Simulation summary

r2SCAN predicts that Sb_i diffusion in NbB2 (P6/mmm, hexagonal) has a magnetic moment of Sb (at the transition state) of 0 μB, a relaxation volume (at the transition state) of 35.6 Å³, a shortest Sb-B distance (at the transition state) of 2.29 Å and a shortest Sb-Nb distance (at the transition state) of 2.60 Å.